Calculations on RuCo2GeSi2 (No. 38) with PET-OMat-S (machine-learned potential) yield a lowest optical phonon at the zone centre (negative if imaginary) of 100.0 cm⁻¹. With MACE-MPA-0 (machine-learned potential), we obtain for Sr4MgSe5 (I4/mmm) a lowest optical phonon at the zone centre (negative if imaginary) of -129.1 cm⁻¹. Calculations on C6H7NO3 (No. 11) (at 1.5 GPa) with PET-OMAD-S+D3(BJ) (machine-learned potential) yield a lowest optical phonon at the zone centre (negative if imaginary) of 54.58 cm⁻¹. Calculations on intermetallic CoAl8 (No. 139) with DFT-PBEsol yield a lowest optical phonon at the zone centre (negative if imaginary) of 115.5 cm⁻¹. With MACE-MPA-0 (machine-learned potential), we obtain for Co7Fe (Imm2) a lowest optical phonon at the zone centre (negative if imaginary) of 93.05 cm⁻¹. With DFT-PBEsol, we obtain for Zr4N2O5 (No. 108) a lowest optical phonon at the zone centre (negative if imaginary) of 130.8 cm⁻¹, a mean electronic relative permittivity of 6.581, a long-wavelength refractive index (mean over directions) of 2.565 and a birefringence (extraordinary less ordinary index) of -0.002. Calculations on Y2AlBN4 (P-6m2) with SevenNet-0 (machine-learned potential) yield a lowest optical phonon at the zone centre (negative if imaginary) of -553.6 cm⁻¹. With PET-OMat-S (machine-learned potential), we obtain for BaInCuTe2Se (No. 36) a lowest optical phonon at the zone centre (negative if imaginary) of 26.80 cm⁻¹.